Calculated properties

Q: What does r2SCAN + SOC give for As2F7K (space group No. 14)?
A: The spin-splitting energy ΔE (VB) is 0.00 meV, the valence-band spin-splitting coefficient α is 0.00 eV Å, the conduction band spin-splitting energy is 0.00 meV and the coefficient α of the linear-in-k spin splitting in the conduction band is 0.00 eV Å.

Q: What does r2SCAN + SOC give for KC6HO4Cl2·2H2O (space group No. 14)?
A: The spin-splitting energy ΔE (VB) is 0.00 meV, the valence-band spin-splitting coefficient α is 0.00 eV Å, the conduction band spin-splitting energy is 0.00 meV and the coefficient α of the linear-in-k spin splitting in the conduction band is 0.00 eV Å.

Q: What does r2SCAN + SOC give for KCuO (space group I4/mmm)?
A: The spin-splitting energy ΔE (VB) is 0.00 meV, the valence-band spin-splitting coefficient α is 0.00 eV Å, the conduction band spin-splitting energy is 0.00 meV and the coefficient α of the linear-in-k spin splitting in the conduction band is 0.00 eV Å.

Task: estimate the r2SCAN + SOC result for BaCsPS4 (space group No. 62).
Answer: spin-splitting energy ΔE (VB) 0.00 meV, valence-band spin-splitting coefficient α 0.00 eV Å, conduction band spin-splitting energy 0.00 meV and coefficient α of the linear-in-k spin splitting in the conduction band 0.00 eV Å

Q: What does r2SCAN + SOC give for vacancy-ordered double perovskite Cs2I6Te?
A: The spin-splitting energy ΔE (VB) is 0.00 meV, the valence-band spin-splitting coefficient α is 0.00 eV Å, the conduction band spin-splitting energy is 0.00 meV and the coefficient α of the linear-in-k spin splitting in the conduction band is 0.00 eV Å.

Task: estimate the r2SCAN + SOC result for Ca2GaGeN (space group No. 11).
Answer: spin-splitting energy ΔE (VB) 0.00 meV, valence-band spin-splitting coefficient α 0.00 eV Å, conduction band spin-splitting energy 0.00 meV and coefficient α of the linear-in-k spin splitting in the conduction band 0.00 eV Å

Q: What does r2SCAN + SOC give for AcSbO2Se (space group Cmcm)?
A: The spin-splitting energy ΔE (VB) is 0.00 meV, the valence-band spin-splitting coefficient α is 0.00 eV Å, the conduction band spin-splitting energy is 0.00 meV and the coefficient α of the linear-in-k spin splitting in the conduction band is 0.00 eV Å.

Q: What does r2SCAN + SOC give for Br4Cl2Cs2Pd (space group No. 139)?
A: The spin-splitting energy ΔE (VB) is 0.00 meV, the valence-band spin-splitting coefficient α is 0.00 eV Å, the conduction band spin-splitting energy is 0.00 meV and the coefficient α of the linear-in-k spin splitting in the conduction band is 0.00 eV Å.

Q: What does r2SCAN + SOC give for Cl12Se2Zr (space group No. 43)?
A: The spin-splitting energy ΔE (VB) is 0.00 meV, the conduction band spin-splitting energy is 22 meV and the coefficient α of the linear-in-k spin splitting in the conduction band is 0.12 eV Å.

Q: What does r2SCAN + SOC give for Cu2HfRb2Te4 (space group No. 21)?
A: The spin-splitting energy ΔE (VB) is 4 meV, the valence-band spin-splitting coefficient α is 0.15 eV Å, the conduction band spin-splitting energy is 0.00 meV and the coefficient α of the linear-in-k spin splitting in the conduction band is 0.17 eV Å.

Task: estimate the r2SCAN + SOC result for AlLi3O5Si (space group No. 33).
Answer: spin-splitting energy ΔE (VB) 0.00 meV and conduction band spin-splitting energy 0.00 meV

Task: estimate the r2SCAN + SOC result for Cl8Ga2InK (space group No. 164).
Answer: spin-splitting energy ΔE (VB) 0.00 meV, valence-band spin-splitting coefficient α 0.00 eV Å, conduction band spin-splitting energy 0.00 meV and coefficient α of the linear-in-k spin splitting in the conduction band 0.00 eV Å